r2SCAN+D3(BJ) gives MoNbS$_4$ (Pmmn) a unit-cell parameter a of 3.263 Å, a b-axis lattice constant of 12.15 Å, a c of 5.654 Å, a D$_{calc}$ of 4.700 g/cm^3 and a ⟨d$_{NN}$⟩ of 2.418 Å.

PET-OMat-S (machine-learned potential) gives Sn$_3$STe$_2$ (Cm) a V/N of 30.5 Å³ per atom.